Simulation summary

| crystal | symmetry | system | method | remark | computed min. direct gap [eV] |
|---|---|---|---|---|---|
| B3Ga5P8 | #160 | - | DFT-PBEsol | - | 0.891 |
| Al4GaN5 | Immm | - | revPBE0+SOC | - | 5.668 |
| RbNaNb2O6 | Pm | - | DFT-PBEsol | doubtful: it relaxed to a cell whose proportions differ from the given one's by over 8% | 1.979 |
| PbCdSe2 | R-3m | - | GW (G₀W₀@r2SCAN) | - | 1.345 |
| AcLi2NaP2 | #164 | - | DD-RSH-CAM | - | 1.926 |
| BiBr6CsPb | #149 | - | DFT-PBEsol | - | 3.048 |
| Al2AsP | #156 | +3% uniaxial strain parallel to [0001] | DD-r2SCANH | - | 3.152 |
| Ca2GeSe4 | #40 | - | DSH | - | 3.087 |
| Al4GaN2P3 | #119 | - | HLE17 | - | 0.597 |
| CaCl2Cs2I2 | #139 | - | B3PW91 | - | 5.818 |
| Br6HgInNa | #149 | - | rVV10 | - | 1.803 |
| Mo2SSe2Te | #160 | -1.2% biaxial strain parallel to (0001) | LC-ωPBE | - | 4.549 |